Formula, Space group, Functional, Computed excess of the least direct gap over the band gap in GLLB-SC [eV]
Cs4Rb2MgV2O8Te, "P-3m1, no. 164", GLLB-SC, 0.03
Ca3HfP2Se2, R-3m, GLLB-SC, 0.96
(H3O)2(N2O5)(NO3)2, P-1, GLLB-SC, 0.05
MgZn3O4, Pmn21, GLLB-SC, 0.00